## hexagonal titanium(II) oxide (TiO) [No. 189], Lu_{Ti} (3-fold site), 1/18 substitution
r²SCAN+SOC results
ΔE_sub: 0.3 eV

## triclinic In₅AlN₅As [No. 1], Ga_{In} (site 3 of 5), 1/10 substitution
SevenNet-0 (machine-learned potential) results
ΔE_sub: -0.2 eV

## monoclinic CaBiS₂Br [No. 12], Cl_{S} (4-fold site), 1/12 substitution
HSE06 results
ΔE_sub: 0.2 eV

## rhombohedral dititanium trisulfide (Ti₂S₃) [No. 148], Cl_{S}, 1/18 substitution
r²SCAN results
ΔE_sub: 0.0 eV

## trigonal palladium ditelluride (PdTe₂) [No. 164], Ca_{Pd}, 1/9 substitution
r²SCAN results
ΔE_sub: -0.4 eV

## trigonal Mo₃SnS₄Se₄ [No. 156], As_{S} (site 2 of 4), 1/12 substitution
rVV10 results
ΔE_sub: 1.6 eV

## cubic BaSrMgTaO₆ [No. 216], Zr_{Sr}, 1/4 substitution
HSE06 results
ΔE_sub: -5.9 eV

## AuCuAl [Ama2], In substituting for Au, 1 in 12
HSE06 results
remark: doubtful
ΔE_sub: 1.0 eV

## tetragonal Ca₂Ni₃As₄ [No. 99], Pb_{As} (5-fold site), 1/16 substitution
PBEsol results
remark: doubtful
ΔE_sub: 1.5 eV

## trigonal TiTa₃Co₇Cu [No. 156], Ir_{Co} (next to 6 Co), 1/21 substitution
PET-OMat-S (machine-learned potential) results
ΔE_sub: -0.5 eV

## hexagonal Mg₂Cu₃P [No. 194], Au_{Mg}, 1/12 substitution
r²SCAN-L results
remark: doubtful: it includes the strain energy of another functional's geometry
ΔE_sub: 0.1 eV

## trigonal hafnium digermanide (HfGe₂) [No. 153], Ta_{Hf}, 1/9 substitution
r²SCAN+SOC results
remark: doubtful: it includes the strain energy of another functional's geometry
ΔE_sub: 0.6 eV

## EuBi2O4Br [P4/mmm], Ti substituting for Eu, 1 in 4
r²SCAN results
ΔE_sub: 0.9 eV

## 3R-niobium(IV) selenide, Cl_{Se} (site 1 of 2), 1/32 substitution
rVV10 results
ΔE_sub: -1.2 eV

## monoclinic BaHf₂O₅ [No. 12], Ca_{Ba} (12-fold site), 1/6 substitution
PBEsol results
ΔE_sub: 0.5 eV

## tetragonal NbPd₁₂Sn₃ [No. 123], As_{Sn} (site 2 of 2), 1/6 substitution
HSE06 results
remark: doubtful: it includes the strain energy of another functional's geometry
ΔE_sub: 1.5 eV